Simulation summary

SCAN+rVV10 predicts that Co1 Ir3 Sb4 Te4 (space group R3) (biaxially strained by +1.2% in the (0001) plane) has a computed electronic band gap of 0.61 eV.
revPBE0 gives Rb2NaInF6 (space group I4/m) (remark: doubtful) a computed electronic band gap of 8.45 eV.
vdW-DF3-opt1 predicts that TiRuTe (space group F-43m) (on the lattice of TiFeTe) has a computed electronic band gap of 0.79 eV.
DFT-PBEsol gives LaCo2Si2 (space group I4/mmm) (on the lattice of LaOs2Si2) a computed electronic band gap of 0.00 eV.
hybrid DFT (HSE06) predicts that Au2 Cd1 Si1 Te4 (space group I-42m) (at the lattice parameters of Au2ZnSiTe4) has a computed electronic band gap of 0.51 eV.
r2SCANh gives CaMgSeS (space group Amm2) (-3.6% uniaxial strain along [010]) a computed electronic band gap of 3.64 eV.
HISS gives ordered AlP0.5As0.5 (space group P3m1) (at the lattice parameters of Ga2PAs) a computed electronic band gap of 2.61 eV.
rSCAN gives Cs3 Mo1 Na1 O8 W1 (space group P3m1) a computed electronic band gap of 5.22 eV.
hybrid DFT (HSE06) predicts that AgCuZnGeTe4 (space group I-4) (+0.75% biaxial strain in the (001) plane) (remark: doubtful) has a computed electronic band gap of 0.41 eV.
HSEsol gives Cu3 Mo2 Ni1 Ti6 (space group I4mm) a computed electronic band gap of 0.00 eV.
r2SCANh gives AuCu2PSe4 (space group I-42m) a computed electronic band gap of 0.77 eV.
DD-PBE0 gives Ba2 O5 Sc2 (space group P4/mmm) (at 3 gigapascals) a computed electronic band gap of 3.63 eV.